Calculated properties

Task: estimate the r2SCAN meta-GGA result for the nearest metal to an H on metal at an O vacancy holding one H (charge -1; with two electrons trapped on metals) in amorphous In-Zn oxide (In:Zn = 1:5) (remark: such values missed their lab check; a learned potential made the glass; most sites may ionize in a larger cell; most sites are probably less stable than at charge +1).
Answer: mean absolute ⁶⁷Zn quadrupolar coupling constant C_Q over 4 sites where that atom is Zn 13.1 MHz, smallest absolute ⁶⁷Zn NQCC (C_Q) of 4 sites with Zn in that position 12.3 MHz, max abs(C_Q) of ⁶⁷Zn over 4 sites where the atom is Zn 14.1 MHz and ⁶⁷Zn C_Q magnitude std. dev. (1σ, 4 Zn sites) 0.8 MHz

Q: What does HSE06-D3(BJ)//r2SCAN+rVV10 give for the ligand transfer F* + Al(CH3)3 → CH3* + AlF(CH3)2, which hands CH3 to a top Al atom (originally bonded to 3 O and 3 F) on surface-fluorinated α-Al2O3(0001), 15.3 F nm⁻² (1.37 nm^2 surface supercell) (remark: not checked against measurements; a surface atom is also pulled from its site)?
A: The reaction energy before product desorption, relative to the separated reactants is 0.31 eV.

Task: estimate the HSE06 on r2SCAN+rVV10 geometries result for Hf0.5Zr0.5O2 in the tetragonal P42/nmc structure with Ga replacing 6.25% of the cations, charge-balanced by vacancies on 1.56% of the O sites (coherent with the (001) plane of the polar phase at -3% biaxial strain, in its own most stable orientation, one SQS supercell (Hf15Zr15Ga2O63)) (remark: not checked against measurements).
Answer: theoretical E_g (counting any defect levels) 5.70 eV

Task: estimate the rev-vdW-DF2 result for adsorbed AlBrI3 on Al-terminated Al3Ta(110) (remark: this method missed its lab check; a bond is so stretched that an adsorbate may be little more than its pieces; some starts fell apart, so it may be short-lived).
Answer: formation energy ΔE_f with respect to solid aluminum and gaseous HBr, HI and H2 -6.49 eV